When vanadium on the Nb site in a sheet of NbOBr$_{2}$ (1/8 substitution) is calculated with r²SCAN+SOC (remark: doubtful: it includes the strain energy of another functional's geometry), the substitution energy is 0.90 eV.
We ran PET-MAD-S 1.6 (machine-learned potential) on Cu on the Zn site ($\mathrm{Cu_{Zn}}$) in stannite Ag$_{2}$ZnSnTe$_{4}$ (1/4 substitution) and found that its substitution energy is 0.95 eV.
When Sc on the Ta site ($\mathrm{Sc_{Ta}}$) in TaFe$_{4}$Zn in F$\bar{4}$3m (1/4 substitution) is calculated with DFT-LDA, the substitution energy is -0.08 eV.
We ran SevenNet-l3i5+D3(BJ) (machine-learned potential) on Hg substituting for Cd (next to 2 S and 2 Se) in Cd3ZnS3Se in Amm2 (1 in 12) and found that its substitution energy is 0.92 eV.
We ran DFT-LDA on Si on the Ga site ($\mathrm{Si_{Ga}}$) in GaGeO$_{3}$ in P$\bar{3}$1m (1/6 substitution) and found that its substitution energy is -0.84 eV.
We ran GGA-PBEsol on C substituting for Sn in α-Sn in Fd-3m (1 in 32) and found that its substitution energy is 2.95 eV.
We ran TM on Au on the P site ($\mathrm{Au_{P}}$) in AgCu$_{2}$PS$_{4}$ in Pmn2$_{1}$ (1/4 substitution) (remark: doubtful: it includes the strain energy of another functional's geometry) and found that its substitution energy is 2.92 eV.
When Si substituting for P (next to 2 Al and 2 B) in GaAl3B2P6 in C2 (1 in 18) is calculated with optB86b-vdW (remark: doubtful: it includes the strain energy of another functional's geometry), the substitution energy is 1.64 eV.